Relaxed structures from a DFT study of the reaction Ta-O + H2S → Ta-SH + H-O of one molecule with one Ta-O bond in amorphous Ta2O5

They can include metastable forms, forms that only their symmetry keeps from distorting, and reference structures, such as a clean host or a free molecule. Many lattices were held, and may come from another functional. Learned potentials proposed many of the starting structures, and made any amorphous part.

A cell of the film with the gas or its products, at a minimum along the reaction's path (2 H, 75 O, 1 S and 30 Ta atoms), relaxed in r2SCAN+rVV10:
108
Lattice="11.6248 -0.4066 0.183 -0.3969 11.5827 -0.0749 0.1841 -0.0758 10.8159" pbc="T T T"
O 0.318 11.327 0.054
O 4.252 -0.068 0.368
O 11.101 5.006 0.436
O 0.466 7.777 0.366
Ta 4.859 7.639 0.474
O 7.262 4.093 0.637
O 4.266 4.125 0.899
O 9.719 9.396 0.92
O 5.773 6.101 1.09
O 3.007 7.352 1.065
Ta 10.712 -0.269 1.157
O 1.564 3.969 1.19
Ta 10.272 7.715 1.311
O 11.231 1.593 1.449
O 3.2 1.988 1.432
O 9.412 3.713 1.485
O 2.18 9.988 1.649
Ta 11.362 3.425 1.754
O 9.033 6.38 2.05
Ta 1.627 8.231 2.074
O 5.106 8.484 2.134
Ta 3.461 0.087 2.207
O 5.926 2.579 2.343
Ta 7.67 3.236 2.35
O 7.183 10.77 2.382
Ta 4.164 3.318 2.741
O 11.338 8.083 2.8
O 8.665 1.738 2.882
O 1.427 6.397 2.944
O 9.931 11.032 2.919
O 4.462 10.816 3.024
O 7.479 8.181 3.33
Ta 6.005 9.603 3.347
O 2.017 0.406 3.43
O 11.46 3.763 3.542
O 7.732 4.565 3.605
O 4.123 1.627 3.724
Ta 8.719 0.064 3.8
O 2.483 3.5 3.863
O 4.846 4.672 3.869
Ta 8.04 6.509 3.891
O 1.885 8.866 3.974
Ta 1.421 5.118 4.252
S 6.439 1.009 4.824
O 7.264 10.42 4.816
H 6.37 2.349 4.852
Ta 2.653 1.433 5.048
O 9.471 6.594 5.044
O 6.559 6.396 5.101
O 5.417 8.947 5.098
O 2.917 5.859 5.164
O 9.741 0.619 5.303
O 0.912 2.081 5.448
Ta 1.232 9.639 5.517
O 0.208 5.543 5.631
Ta 4.799 5.773 5.566
O 2.216 11.299 5.768
H 7.162 0.929 5.95
O 11.237 10.401 6.02
O 11.392 7.979 6.341
O 8.601 9.126 6.324
O 3.863 2.144 6.436
Ta 6.668 9.437 6.524
Ta 11.087 0.881 6.63
Ta 10.457 6.115 6.721
O 5.021 4.449 6.763
O 2.341 8.821 6.756
O 7.011 2.636 6.875
O 9.091 4.841 7.034
O 4.433 7.087 6.98
O 10.122 2.374 7.246
Ta 10.145 9.286 7.382
O 7.101 11.043 7.408
O 4.944 9.776 7.638
Ta 5.26 2.697 7.71
O 6.884 7.953 7.821
O 10.065 -0.332 7.865
O 0.822 0.997 7.862
Ta 8.513 3.217 7.948
O 9.579 7.389 7.911
Ta 3.624 8.344 8.055
O 11.548 5.723 8.397
O 0.057 9.984 8.47
O 5.239 1.002 8.578
O 2.786 10.569 8.762
O 6.707 3.741 8.913
O 8.336 1.606 9.027
Ta 8.509 -0.228 9.147
O 2.306 7.37 9.067
O 8.89 9.419 9.113
Ta 1.144 11.415 9.059
O 4.375 3.498 9.337
Ta 7.99 7.689 9.31
O 9.5 3.933 9.501
Ta 4.701 10.912 9.466
O 1.965 4.62 9.65
Ta 0.981 6.196 9.704
O 4.896 6.255 9.657
O 2.313 1.624 9.82
O 7.616 5.818 9.848
O 4.394 8.895 9.885
O 6.515 10.844 9.991
Ta 5.803 4.788 10.338
O 9.724 6.881 10.41
Ta 2.915 3.137 10.634
O 6.856 8.231 10.66
O 9.597 0.098 10.768
Ta 9.152 5.026 10.908

A cell of the film after the reaction (2 H, 75 O, 1 S and 30 Ta atoms), relaxed in r2SCAN+rVV10:
108
Lattice="11.6248 -0.4066 0.183 -0.3969 11.5827 -0.0749 0.1841 -0.0758 10.8159" pbc="T T T"
O 0.466 7.739 0.273
O 11.04 4.94 0.394
Ta 4.911 7.596 0.51
O 7.169 3.992 0.604
O 3.979 11.313 0.561
O 9.763 9.343 0.718
O 4.209 3.986 0.887
Ta 10.771 -0.347 1.039
O 1.416 3.692 0.999
O 5.705 6 1.102
O 3.079 7.569 1.218
Ta 10.288 7.667 1.168
O 3.147 1.801 1.486
O 9.306 3.595 1.454
O 11.077 1.507 1.584
Ta 11.264 3.363 1.728
O 1.966 10.18 1.829
O 9.019 6.361 1.977
O 5.331 8.615 2.04
Ta 1.557 8.315 2.124
O 7.358 10.875 2.284
Ta 3.491 0.054 2.42
Ta 7.553 3.223 2.389
O 5.852 2.453 2.483
Ta 4.064 3.25 2.747
O 1.204 6.414 2.664
O 11.245 8.153 2.7
O 10.056 10.887 2.832
O 4.658 10.981 3.075
O 8.477 1.817 3.23
O 7.694 8.345 3.324
Ta 6.193 9.742 3.264
O 2.396 3.831 3.489
O 11.408 3.82 3.488
O 7.636 4.65 3.52
Ta 8.945 0.067 3.767
Ta 8.086 6.59 3.758
O 3.704 1.645 3.852
O 4.844 4.501 3.938
O 1.825 8.644 3.997
Ta 1.37 5.288 4.082
O 2.088 11.201 4.25
O 6.414 6.536 4.792
O 7.267 10.748 4.773
H 5.863 1.177 4.943
O 2.97 6.038 4.872
O 9.444 6.559 4.985
O 5.55 9.037 4.993
O 9.976 0.676 5.197
Ta 4.796 5.838 5.402
O 1.143 1.961 5.491
Ta 1.321 9.761 5.474
Ta 2.895 1.222 5.636
O 0.259 5.592 5.591
S 5.344 0.496 5.975
O 11.301 10.444 5.965
H 6.314 4.145 6.24
O 11.428 8.025 6.232
O 8.594 9.181 6.191
Ta 6.676 9.526 6.48
Ta 11.198 0.929 6.649
O 5.427 4.439 6.573
O 7.122 2.618 6.661
Ta 10.49 6.134 6.66
O 2.454 8.85 6.669
O 2.014 11.376 6.726
O 3.607 2.526 6.864
O 4.403 6.977 6.944
O 9.112 4.874 7.008
O 10.2 2.446 7.117
Ta 10.155 9.308 7.265
O 7.135 11.062 7.425
O 10.068 -0.339 7.746
Ta 5.38 2.445 7.716
O 6.924 7.937 7.694
O 5.005 9.693 7.679
Ta 8.558 3.167 7.817
O 9.622 7.421 7.822
Ta 3.65 8.31 8.028
O 0.632 1.195 8.084
O -0.073 6.11 8.17
O 0.071 9.995 8.357
O 5.263 0.946 8.829
O 6.708 3.61 8.804
O 8.397 1.584 8.912
Ta 1.228 11.392 8.852
O 2.318 7.318 9.025
O 8.88 9.387 9.009
O 2.864 10.38 8.952
Ta 8.544 -0.26 9.114
Ta 7.998 7.63 9.199
O 4.421 3.484 9.298
O 9.481 3.876 9.444
O 1.998 4.574 9.61
O 2.585 1.482 9.687
Ta 0.984 6.14 9.659
O 4.886 6.21 9.67
Ta 4.702 10.79 9.677
O 7.561 5.722 9.761
O 4.47 8.783 9.895
O 6.575 10.783 9.994
Ta 5.782 4.706 10.264
O 9.659 6.784 10.32
Ta 2.935 3.043 10.547
O 6.908 8.121 10.595
O 9.641 0.105 10.707
O 0.532 11.311 10.674
Ta 9.084 4.926 10.848

A cell of the film after the reaction (2 H, 75 O, 1 S and 30 Ta atoms), relaxed in r2SCAN+rVV10:
108
Lattice="11.6248 -0.4066 0.183 -0.3969 11.5827 -0.0749 0.1841 -0.0758 10.8159" pbc="T T T"
O 0.328 11.309 -0.057
Ta 9.004 4.982 0.174
O 0.564 7.731 0.257
Ta 5.021 7.602 0.42
O 11.151 4.942 0.483
O 3.982 11.304 0.461
O 7.289 3.949 0.778
O 9.822 9.323 0.841
Ta 10.773 -0.337 1.147
O 4.347 3.905 1.082
O 3.198 7.639 1.094
O 1.57 3.757 1.168
O 5.714 6.038 1.243
Ta 10.369 7.634 1.181
O 9.446 3.544 1.52
O 11.237 1.508 1.596
O 3.207 1.777 1.587
O 1.99 10.105 1.699
Ta 11.406 3.373 1.82
O 5.516 8.674 1.887
O 9.062 6.365 1.974
Ta 1.675 8.252 2.067
Ta 3.519 -0.039 2.328
O 7.454 10.885 2.351
O 6.061 2.311 2.545
Ta 7.715 3.175 2.506
O 1.58 6.313 2.599
O 11.355 7.953 2.734
Ta 4.306 3.112 2.927
O 10.114 10.912 2.943
O 4.628 10.821 3.022
Ta 6.242 9.72 3.248
O 8.765 1.813 3.284
O -0.031 4.257 3.394
O 7.757 8.373 3.398
O 7.818 4.617 3.6
O 2.611 3.658 3.701
Ta 8.124 6.59 3.813
Ta 8.976 0.069 3.876
O 3.99 1.43 3.888
O 1.967 8.648 3.928
O 1.914 11.254 4.009
Ta 1.653 5.245 4.068
O 5.09 4.272 4.168
O 6.492 6.458 4.817
O 7.075 10.983 4.807
O 3.254 5.965 4.916
O 9.487 6.554 5.034
O 5.608 9.068 4.981
O 9.941 0.625 5.366
Ta 2.803 1.12 5.438
Ta 1.313 9.715 5.387
O 1.16 2.007 5.539
O 0.617 5.834 5.516
Ta 4.954 5.636 5.648
O -0.169 8.485 5.964
O 11.321 10.463 6.007
O 8.602 9.335 6.173
Ta 6.685 9.774 6.424
H 8.029 6.156 6.494
O 2.179 11.187 6.459
O 4.072 1.894 6.583
Ta 10.733 6.079 6.631
O 2.383 8.719 6.606
Ta 11.233 0.903 6.739
O 7.071 2.547 6.846
O 9.73 4.552 6.763
O 4.814 4.289 6.913
O 4.611 7.104 7.009
Ta 10.174 9.292 7.26
O 10.234 2.311 7.363
O 7.54 -0.309 7.501
S 7.381 5.565 7.494
H 6.094 7.596 7.533
O 4.968 9.86 7.527
O 9.709 7.37 7.729
O 6.902 8.166 7.661
Ta 5.417 2.628 7.821
O 10.153 -0.356 7.885
Ta 8.586 3.268 7.884
O 0.862 1.075 8.027
Ta 3.629 8.396 7.97
O 0.077 6.121 8.18
O 0.094 9.941 8.381
O 5.268 0.943 8.76
O 8.87 9.303 8.946
O 2.864 10.331 8.902
O 8.454 1.641 9.016
O 2.454 7.262 9.013
Ta 1.232 11.299 8.989
Ta 8.591 -0.197 9.138
O 6.775 3.576 9.059
Ta 8.145 7.457 9.166
O 9.518 3.993 9.447
O 4.472 3.417 9.489
Ta 4.781 10.832 9.568
O 2.072 4.528 9.724
Ta 1.115 6.119 9.693
O 5.015 6.108 9.736
O 4.59 8.78 9.742
O 2.544 1.449 9.851
O 6.617 10.779 9.984
O 7.631 5.722 10.171
O 9.775 6.775 10.296
O 6.98 8.09 10.434
Ta 5.853 4.651 10.51
Ta 3.017 2.971 10.715
O 9.645 0.067 10.791

A cell of the film with the gas or its products, at a minimum along the reaction's path (2 H, 75 O, 1 S and 30 Ta atoms), relaxed in r2SCAN+rVV10:
108
Lattice="11.4141 -0.3485 -0.2164 -0.3485 11.3218 0.1298 -0.2164 0.1297 11.1286" pbc="T T T"
Ta 9.759 8.272 -0.063
O 3.377 2.316 -0.002
O 9.6 10.413 0.012
O 10.389 6.523 0.149
O 8.697 4.368 0.273
Ta 5.092 10.056 0.421
Ta 8.6 0.632 0.543
Ta 0.34 0.128 0.567
O 6.233 5.622 0.618
O 6.911 10.772 0.987
O -0.044 3.773 1.196
O 7.778 2.125 1.29
Ta 6.919 3.895 1.273
Ta 10.351 4.966 1.333
O 8.676 8.298 1.448
O 10.306 0.821 1.537
O 5.187 3.208 1.489
O 4.737 0 1.687
O 5.166 8.686 1.767
O 1.515 1.752 1.908
Ta 3.346 2.714 1.888
O 2.728 4.425 2.086
O 0.598 6.037 2.231
O 0.541 10.569 2.289
Ta -0.037 2.56 2.782
O 9.877 3.525 2.811
O 9.328 5.959 2.827
Ta 2.374 6.168 2.893
O 4.291 6.431 2.906
O 2.208 8.097 2.886
O 7.271 4.388 2.993
O 10.903 8.127 3.017
Ta 9.066 7.875 3.326
O 3.84 1.937 3.5
Ta 5.322 7.974 3.476
Ta 4.751 0.164 3.572
O 7.116 7.56 3.699
Ta 1.144 9.466 3.682
O 8.81 9.846 3.839
O 6.492 1.13 3.861
O 2.642 10.656 3.917
O 10.688 1.061 4.076
O 0.919 3.45 4.134
O 5.266 9.825 4.077
Ta 8.816 4.415 4.246
O 2.047 5.757 4.69
O 8.249 2.834 4.994
O 10.536 4.773 5.132
O 4.175 7.805 5.12
O -0.013 10.254 5.126
Ta 9.638 10.899 5.089
O 9.573 7.61 5.258
O 7.901 5.533 5.504
Ta 6.831 1.667 5.615
O 1.273 8.129 5.609
H 3.69 9.537 5.608
O 4.995 0.599 5.724
Ta 0.816 4.356 5.853
O 8.543 0.498 6
O 5.732 3.153 6.113
O 2.55 3.292 6.201
O 4.189 5.426 6.243
Ta 2.96 6.883 6.18
S 2.826 10.135 6.451
Ta -0.257 8.836 6.702
Ta 8.654 6.635 6.823
O 9.863 9.888 6.753
Ta 4.137 3.676 7.004
O 7.426 7.961 7.087
O -0.007 3.378 7.171
O 1.554 5.671 7.173
H 2.896 9.126 7.332
O 6.612 0.831 7.477
O 10.422 7.028 7.496
Ta 4.845 0.02 7.599
O 8.141 2.729 7.754
O 5.323 9.66 7.923
O 3.183 7.358 7.993
Ta 8.595 0.765 8.068
O 10.409 1.029 8.133
O 4.241 1.898 8.117
O 0.754 9.387 8.182
O 8.248 5.415 8.29
O 1.794 2.016 8.716
O 3.945 4.619 8.701
O 7.796 10.361 8.742
Ta 6.751 8.718 8.808
O 2.74 10.828 8.814
O 5.918 6.874 9.034
Ta 0.132 2.913 9.074
Ta 2.196 6.053 9.204
Ta 8.238 3.832 9.278
O 10.077 3.665 9.482
O 1.176 4.53 9.561
O 8.477 8.064 9.631
Ta 3.172 1.254 9.724
O 8.274 1.518 9.934
O 1.327 7.546 9.931
Ta 1.638 9.501 9.923
O 4.967 0.279 10.007
O 6.356 3.91 9.975
Ta 5.215 5.547 10.064
O 5.996 9.077 10.474
O -0.016 1.808 10.642
O 3.467 6.083 10.642
O 3.24 9.297 10.891
O 1.543 11.37 10.874
O -0.053 9.604 10.975

A cell of the film with the gas or its products, at a minimum along the reaction's path (2 H, 75 O, 1 S and 30 Ta atoms), relaxed in r2SCAN+rVV10:
108
Lattice="11.4141 -0.3485 -0.2164 -0.3485 11.3218 0.1298 -0.2164 0.1297 11.1286" pbc="T T T"
O 3.355 2.361 -0.007
Ta 9.802 8.271 -0.048
O 9.608 10.404 0.051
O 10.435 6.528 0.19
O 8.71 4.387 0.309
Ta 5.098 10.066 0.425
Ta 0.363 0.131 0.549
Ta 8.612 0.625 0.566
O 6.215 5.606 0.658
O 6.887 10.804 1.029
O -0.035 3.772 1.222
O 7.816 2.13 1.317
Ta 6.923 3.886 1.284
Ta 10.357 4.963 1.362
O 10.33 0.816 1.546
O 5.199 3.166 1.52
O 8.689 8.295 1.451
O 4.674 -0.011 1.715
O 5.085 8.709 1.759
O 1.52 1.728 1.92
Ta 3.351 2.696 1.895
O 2.711 4.382 2.136
O 0.589 10.518 2.231
O 0.617 6.028 2.269
Ta -0.023 2.555 2.801
O 9.88 3.514 2.835
O 4.293 6.384 2.758
O 9.329 5.952 2.854
Ta 2.385 6.145 2.931
O 2.25 8.084 2.928
O 7.274 4.385 3.005
O 10.884 8.125 3.008
Ta 9.036 7.869 3.329
Ta 5.281 7.904 3.434
O 3.818 1.924 3.531
Ta 4.67 0.149 3.588
O 7.096 7.555 3.652
Ta 1.118 9.427 3.665
O 6.44 1.029 3.93
O 8.808 9.84 3.864
O 2.568 10.664 4.009
O 10.692 1.056 4.089
O 5.12 9.746 4.118
O 0.912 3.46 4.161
Ta 8.809 4.395 4.263
O 2.087 5.759 4.738
O 8.208 2.811 5.005
O 10.523 4.775 5.147
O 4.245 7.55 5.051
O 0.001 10.258 5.134
Ta 9.639 10.9 5.109
O 9.556 7.606 5.261
H 4.073 9.613 5.42
O 7.891 5.529 5.505
Ta 6.803 1.658 5.647
O 1.221 8.106 5.553
O 4.869 0.575 5.784
Ta 0.824 4.39 5.871
O 8.547 0.491 6.02
H 2.261 10.363 6.017
O 5.7 3.138 6.099
O 2.52 3.308 6.256
Ta 2.932 6.967 6.255
O 4.147 5.436 6.355
S 3.24 9.592 6.51
Ta -0.268 8.816 6.684
Ta 8.647 6.622 6.834
O 9.886 9.887 6.77
Ta 4.125 3.697 7.033
O 7.426 7.946 7.121
O -0.023 3.423 7.19
O 1.526 5.742 7.191
O 6.608 0.81 7.484
O 10.406 7.039 7.514
Ta 4.831 -0.003 7.616
O 8.116 2.722 7.777
O 5.403 9.678 8.007
Ta 8.601 0.754 8.084
O 10.408 1.042 8.133
O 4.277 1.903 8.144
O 3.278 7.25 8.096
O 0.882 9.35 8.066
O 8.242 5.4 8.296
O 1.791 2.033 8.704
O 2.734 10.894 8.71
O 3.953 4.564 8.78
O 7.853 10.348 8.775
Ta 6.793 8.7 8.866
Ta 0.136 2.935 9.076
O 5.941 6.869 9.103
Ta 8.23 3.823 9.296
Ta 2.2 6.068 9.255
O 10.061 3.651 9.514
O 1.162 4.534 9.572
Ta 3.183 1.301 9.715
O 8.524 8.038 9.653
O 1.316 7.576 9.927
Ta 1.665 9.524 9.851
O 4.942 0.292 10.039
O 8.275 1.502 9.956
O 6.368 3.903 10.036
Ta 5.197 5.537 10.1
O 6.051 9.091 10.533
O -0.002 1.811 10.64
O 3.454 6.075 10.703
O 3.273 9.31 10.78
O 1.573 11.372 10.832
O -0.051 9.64 10.879

A cell of the film after the reaction (2 H, 75 O, 1 S and 30 Ta atoms), relaxed in r2SCAN+rVV10:
108
Lattice="11.4141 -0.3485 -0.2164 -0.3485 11.3218 0.1298 -0.2164 0.1297 11.1286" pbc="T T T"
Ta 9.833 8.284 -0.04
O 9.639 10.427 -0.006
O 10.429 6.532 0.159
O 8.729 4.372 0.251
Ta 5.107 10.079 0.414
Ta 8.622 0.632 0.537
Ta 0.384 0.139 0.569
O 6.287 5.66 0.615
O 6.932 10.771 0.985
O -0.019 3.8 1.21
Ta 6.935 3.901 1.24
O 7.778 2.124 1.273
Ta 10.368 4.976 1.35
O 5.164 3.293 1.393
O 10.322 0.848 1.525
O 8.745 8.33 1.452
O 4.755 0.049 1.642
Ta 3.335 2.782 1.817
O 5.053 8.74 1.754
O 1.521 1.754 1.902
O 2.676 4.455 2.102
O 0.602 6.096 2.251
O 0.479 10.537 2.297
O 4.263 6.451 2.746
Ta -0.018 2.572 2.801
O 9.874 3.527 2.808
O 9.331 5.974 2.836
Ta 2.369 6.209 2.941
O 7.279 4.373 2.971
O 2.239 8.15 3.084
O 10.91 8.165 3.093
Ta 9.07 7.883 3.345
O 3.892 2.044 3.422
Ta 5.279 7.961 3.446
Ta 4.664 0.219 3.512
O 7.099 7.625 3.621
Ta 1.13 9.538 3.777
O 2.536 10.862 3.771
O 6.476 1.08 3.889
O 8.82 9.868 3.861
O 10.711 1.073 4.075
O 0.898 3.515 4.146
O 5.099 9.813 4.066
Ta 8.803 4.402 4.246
O 2.103 5.802 4.746
O 8.203 2.843 5.022
O 10.504 4.792 5.148
O 4.303 7.563 5.083
Ta 9.631 10.928 5.111
O -0.015 10.293 5.217
O 9.492 7.615 5.281
H 3.969 9.638 5.342
O 7.841 5.549 5.444
O 4.771 0.662 5.635
Ta 6.775 1.673 5.611
O 1.062 7.998 5.64
Ta 0.83 4.435 5.867
O 8.543 0.543 5.992
O 5.686 3.153 6.091
O 2.513 3.349 6.218
Ta 2.891 7.107 6.237
S 2.959 9.698 6.247
O 4.127 5.5 6.38
Ta -0.346 8.818 6.745
Ta 8.573 6.607 6.811
O 9.781 9.893 6.775
Ta 4.115 3.773 6.99
O 7.362 7.939 7.125
O 0 3.43 7.169
O 1.559 5.769 7.213
O 6.52 0.582 7.329
Ta 4.671 -0.016 7.404
O 10.308 7.031 7.545
O 7.948 2.633 7.757
Ta 8.552 0.751 8.038
O 4.223 1.816 8.038
O 5.153 9.482 8.045
O 10.348 1.046 8.117
O 3.272 7.363 8.091
H 4.46 8.769 8.083
O 0.767 9.369 8.139
O 8.166 5.332 8.239
O 1.773 1.98 8.671
O 2.73 10.831 8.696
O 3.941 4.547 8.78
O 7.721 10.349 8.763
Ta 6.849 8.66 8.92
Ta 0.154 2.912 9.054
O 5.902 6.865 9.07
Ta 2.198 6.056 9.222
Ta 8.195 3.781 9.277
O 10.027 3.621 9.411
O 1.157 4.529 9.565
Ta 3.2 1.26 9.686
O 8.531 8.023 9.651
O 8.258 1.503 9.924
O 1.313 7.549 9.923
Ta 1.67 9.502 9.865
O 6.351 3.892 10.039
O 4.921 0.312 10.068
Ta 5.193 5.54 10.107
O 6.056 9.046 10.543
O -0.002 1.809 10.625
O 3.456 6.083 10.681
O 3.297 9.289 10.759
O 1.582 11.36 10.832
O -0.008 9.611 10.963
O 3.109 2.492 11.057
